DFT results

r2SCAN gives Hf₂ZrO [No. 9] a net magnetic moment μ of 0.0 Bohr magnetons per atom.
r2SCAN gives Zr₃GaO [No. 63] a net magnetic moment μ of 0.0 Bohr magnetons per atom.
r2SCAN+rVV10 predicts that Ti₅CuSn₃ [No. 193] has a net magnetic moment μ of 0.3 Bohr magnetons per atom.
r2SCANh predicts that Mg24ScAl15N32 [P1] has a net magnetic moment μ of 0.0 Bohr magnetons per atom.
r2SCAN+rVV10 gives Ag₂CdSnSeS₃ [No. 8] a net magnetic moment μ of 0.0 Bohr magnetons per atom.
r2SCAN predicts that MgTi₂O₄ [No. 160] has a net magnetic moment μ of 0.0 Bohr magnetons per atom.
r2SCANh predicts that ordered Hg₀.₁₂₅Cd₀.₈₇₅SiAs₀.₅P₁.₅ [No. 1] has a net magnetic moment μ of 0.0 Bohr magnetons per atom.
PBE0 predicts that Ca₇Mg₄PtO₁₂ [No. 156] has a net magnetic moment μ of 0.0 Bohr magnetons per atom.